crystal  symmetry  case  functional  wave-like tunneling fraction of κL at room temperature from the HSE06 Boltzmann transport equation with one element's atomic mass altered [%]  HSE06-BTE ratio of four-phonon to total scattering for heat-conducting modes at room temperature, with the mass of one atomic species altered [%]  median mean free path for heat conduction at room temperature from the phonon Boltzmann equation with HSE06 and a modified mass for one element [nm]  κ_lat(300 K) along the a axis from the BTE with HSE06 force constants and mass substitution on one element [W/m-K]  BTE-calculated LTC along the b axis at room temperature using the HSE06 hybrid functional with one element assigned a different mass [W/m-K]  κ_lat,c (300 K, BTE, HSE06, mass substitution on one element) [W/m-K]
AgGaS4Zn2  I-42m  temperature: 300, mass of: Ga, mass: 27.0  Boltzmann equation in the hybrid HSE06, with Ga's mass set to 27  1.74  20.8  159.8  5.58  5.58  4.63
zinc-blende SZn  -  temperature: 300, mass of: S, mass: 16.0  Boltzmann equation in the hybrid HSE06, with S's mass set to 16  0.91  17.6  356.8  41.69  41.69  41.69
BeCdGe2P4  I-4  temperature: 300, mass of: Be, mass: 112.4  Boltzmann equation in the hybrid HSE06, with Be's mass set to 112.4  0.28  7.3  268.5  21.37  21.37  19.90
ilmenite-type AsLiO3  -  temperature: 300, mass of: Li, mass: 24.3  Boltzmann equation in the hybrid HSE06, with Li's mass set to 24.3  3.00  13.0  49.0  18.14  18.14  3.62
O6Sr4Zr  R-3c  temperature: 300, mass of: Zr, mass: 43.0  Boltzmann equation in the hybrid HSE06, with Zr's mass set to 43  21.08  12.5  7.0  2.08  2.08  3.66
CaO3Sn  R-3  temperature: 300, mass of: Ca, mass: 112.4  Boltzmann equation in the hybrid HSE06, with Ca's mass set to 112.4  2.28  4.0  90.1  10.64  10.64  8.77
AlGeO3  P-31m  temperature: 300, mass of: Ge, mass: 28.1  Boltzmann equation in the hybrid HSE06, with Ge's mass set to 28.1  0.96  2.2  198.5  70.71  70.71  34.05
CuInMgTe3  Cm  temperature: 300, mass of: Te, mass: 300.0  Boltzmann equation in the hybrid HSE06, with Te's mass set to 300  0.48  19.3  209.8  6.06  7.65  6.01
Al2Ge2O7  C2/c  temperature: 300, mass of: O, mass: 73.0  Boltzmann equation in the hybrid HSE06, with O's mass set to 73  6.08  11.0  85.5  6.56  6.07  6.97
MgHg4Te5  I-4  temperature: 300, mass of: Mg, mass: 200.6  Boltzmann equation in the hybrid HSE06, with Mg's mass set to 200.6  6.78  37.7  86.4  1.37  1.37  1.30
Ba3Ca2N6Si2  C2/c  temperature: 300, mass of: Ba, mass: 40.1  Boltzmann equation in the hybrid HSE06, with Ba's mass set to 40.1  13.00  7.4  21.2  4.46  3.17  3.09
CdMg3O4  Pmn2_1  temperature: 300, mass of: Cd, mass: 200.6  Boltzmann equation in the hybrid HSE06, with Cd's mass set to 200.6  1.42  6.7  279.8  20.05  18.58  24.28